Calculated properties

- Zr8Au(100) surface [#139], 9.5 Å thin film: PET-MAD-S 1.6 (machine-learned potential) γ_surf 1.84 J/m²
- AuSn(110) surface [#123], 9.7 Å thin film: PBEsol+D3(BJ) E_vac − EF 4.42 eV